Computed values

When one H2O molecule in amorphous GeSe network (most stable site in a single supercell, center 2.92 Å from the nearest unperturbed host atom, shortest guest–host distance d(H–Se) = 2.56 Å) is calculated with rev-vdW-DF2 on r2SCAN+rVV10 geometries (remark: not checked against measurements; a learned potential made the glass), the dissolution energy (referenced to the free gas, negative if favorable) is -0.46 eV.
When Fe_Al in AlSc (space group Pm-3m) is calculated with RPBE on r2SCAN geometries (remark: not checked against measurements), the heat of solution of iron (references: bulk Fe and bulk Al) is 0.41 eV.
We ran PBEsol on r2SCAN geometries on amorphous La2Hf2O7 with one added Ru atom (q = +4, midgap Fermi level, mean over the most stable site in each supercell) (remark: not checked against measurements; a learned potential made the glass) and found that its E_sol (ref. bulk Ru) is 4.29 eV and its solution energy relative to a free Ru atom is -3.48 eV.
When amorphous CaMgSi2O6 with one added Mg atom (q = +1, midgap Fermi level, mean over the most stable site in each supercell) is calculated with r2SCAN+rVV10 on r2SCAN geometries (remark: not checked against measurements; a learned potential made the glass; charge or spin leaves the guest in some cells), the E_sol (ref. bulk Mg) is -0.97 eV and the solution energy relative to a free Mg atom is -2.79 eV.